Task: estimate the hybrid DFT (HSE06) result for In2AlAs3(100) (#5) (12.6-Å-thick slab).
Answer: calculated band gap 1.58 eV